[r2SCAN] an O vacancy with added NH near the interface of amorphous SiO2 on amorphous InGaZnO4, 3.3 Å into the amorphous InGaZnO4 from interface 1 (remark: one site in one model; includes a wider rearrangement of the stack; a lower structure may be missing; the passivant doesn't stay bonded at the defect; an unsure charge correction; not checked against measurements): binding energy with respect to a gas-phase NH radical, positive when bound, with charge q = +2 before and after = 1.85 eV, energy released on binding a free NH radical with the Fermi level at the top of the amorphous InGaZnO4 valence band = 2.91 eV, E_bind relative to a free NH radical (E_F = E_V + E_g/2 in amorphous InGaZnO4, positive if exothermic) = 1.85 eV